Hf7ZrO16 (space group P-1) by DFT-r2SCAN -> G-modulus 101.8 GPa, elastic modulus (E) 262 GPa
Sr2FeAlO6 (space group Fm-3m) by r2SCAN+U, by a search for non-collinear orders -> net magnetic moment (non-collinear calculation) 0.00 μB per formula unit